Simulation summary

At the PBE+D3(BJ) level, an ultrathin sheet of 3R-NbS2 in R3m (2 layers) shows an average nearest-neighbor distance ⟨d_NN⟩ of 2.467 Å, a height difference Δz between the highest and lowest atoms of 9.068 Å and an average spacing between neighboring layers of 5.931 Å.
At the DFT-PBEsol level, the (001) face of rocksalt ScN (13.4 Å film) shows an average nearest-neighbor distance ⟨d_NN⟩ of 2.195 Å, a slab thickness d between the centres of the outermost atoms of 11.08 Å and a minimum atomic pair distance r_min of 2.165 Å.
At the DFT-PBEsol level, the (10-10) face of TiTaC2 in R-3m (4.5 Å film) shows an average nearest-neighbor distance ⟨d_NN⟩ of 2.029 Å, a slab thickness d between the centres of the outermost atoms of 3.406 Å and a minimum atomic pair distance r_min of 1.997 Å.
According to r²SCAN+D3(BJ), an ultrathin sheet of TaSTe in R3m (4 layers) has an average nearest-neighbor distance ⟨d_NN⟩ of 2.577 Å, a height difference Δz between the highest and lowest atoms of 23.08 Å and an average spacing between neighboring layers of 6.579 Å.
At the DFT-PBE level, a (001) film of Co (about 12 Å thick, with Fe for the outermost Co) shows an average nearest-neighbor distance ⟨d_NN⟩ of 2.481 Å, a height difference Δz between the highest and lowest atoms of 10.70 Å and a shortest interatomic distance between a substituted site and the remainder of the film of 2.538 Å.
According to DFT (LDA), the (11-20) surface of Al2PAs in P3m1 (3.9 Å film) has an average nearest-neighbor distance ⟨d_NN⟩ of 2.315 Å, a slab thickness d between the centres of the outermost atoms of 2.515 Å and a minimum atomic pair distance r_min of 2.286 Å.
At the DFT-PBEsol level, a (110) film of Ti2HgSn (about 7 Å thick ({101} on the underlying tetragonal axes), with Zn for the outermost Hg) shows an average nearest-neighbor distance ⟨d_NN⟩ of 2.787 Å, a height difference Δz between the highest and lowest atoms of 5.301 Å and a shortest interatomic distance between a substituted site and the remainder of the film of 2.786 Å.
According to DFT-r2SCAN, the (111) face of Cr in Im-3m (4.1 Å film) has an average nearest-neighbor distance ⟨d_NN⟩ of 2.156 Å, a slab thickness d between the centres of the outermost atoms of 2.760 Å and a minimum atomic pair distance r_min of 2.093 Å.
According to DFT-PBE, the (001) surface of B20 CoGe in P213 (11.6 Å film) has an average nearest-neighbor distance ⟨d_NN⟩ of 2.373 Å, a slab thickness d between the centres of the outermost atoms of 10.23 Å and a minimum atomic pair distance r_min of 2.329 Å.
At the DFT-PBEsol level, the (100) face of Cu2CdTiS4 in I-42m (5.4 Å film) shows an average nearest-neighbor distance ⟨d_NN⟩ of 2.210 Å, a slab thickness d between the centres of the outermost atoms of 5.469 Å and a minimum atomic pair distance r_min of 2.155 Å.
At the DFT-PBE level, the (100) surface of TiSi in Cmmm (5.5 Å film) shows an average nearest-neighbor distance ⟨d_NN⟩ of 2.647 Å, a slab thickness d between the centres of the outermost atoms of 3.699 Å and a minimum atomic pair distance r_min of 2.639 Å.
At the DFT-PBE level, the (100) surface of BaAl4 in I4/mmm (9.2 Å film) shows an average nearest-neighbor distance ⟨d_NN⟩ of 2.864 Å, a slab thickness d between the centres of the outermost atoms of 7.134 Å and a minimum atomic pair distance r_min of 2.676 Å.